Q: What does HSE06 (partly with r2SCAN force constants) + T-matrix and Boltzmann transport give for Cu on Si's site in 4H-SiC (P63mc) (4H polytype, hexagonal (h) Si site, charge -2, 1 unpaired electron, no free-carrier scattering, 1e20 defects/cm³) (remark: the same calculation in r2SCAN missed its lab check on dopants that give free carriers; the defect's scattering is probably a little low; leaves out scattering by the defect's spin or reorientation; rough, as its electronic state depends on the k-points)?
A: The in-plane (⊥ c) lattice thermal conductivity at 300 K is 166 W m⁻¹ K⁻¹ and the phonon thermal conductivity parallel to the c-axis at T = 300 K is 153 W m⁻¹ K⁻¹.